Ga2In4NSb5 (space group P3m1) by DFT-PBE → density of states within about 0.4 eV of the Fermi level 0.142 states/eV per atom
CoPtSi2 (space group Pmc21), (010) surface, 17.7 Å film by PW91 (remark: doubtful: it includes the strain energy of another functional's geometry) → surface energy 1.97 J/m2